At the rVV10 level, C₁₀Br₈N₂ [P2₁/c] (at 3 GPa) shows a hole mass (harmonic mean over directions) of 2.117 m_e.

At the LDA level, ilmenite-type ZnGeO3 [R-3] (+1.5% shear strain between [1-100] and [0001]) (remark: doubtful) shows a hole mass (harmonic mean over directions) of 2.362 m_e.

According to r²SCAN, Sr₂LaNbO₆ [C2/m] has a hole mass (harmonic mean over directions) of 3.195 m_e, a shear modulus (Hill average) of 47.33 GPa, a Young's modulus (Hill average) of 126.9 GPa, a Poisson's ratio (Hill average) of 0.341 and a longitudinal speed of sound in a polycrystal of 5.968 km/s.

According to r2SCAN+rVV10, Na6AsPS8 [Pm] (remark: doubtful) has a hole mass (harmonic mean over directions) of 4.583 m_e.

At the LDA level, Mg₄ZnSeTe₄ [Cm] (+2.25% equibiaxial strain in (001)) shows a hole mass (harmonic mean over directions) of 0.381 m_e.

According to HISS, CH₃N₃O₂Se [P-1] (-0.8% equibiaxial strain in (010)) (remark: doubtful) has a hole mass (harmonic mean over directions) of 3.480 m_e.

At the GGA-PBEsol level, ScIn2BN4 [R3m] shows a hole mass (harmonic mean over directions) of 0.576 m_e.

According to r²SCAN, InAl7As8 [Pmm2] (remark: doubtful) has a hole mass (harmonic mean over directions) of 0.278 m_e.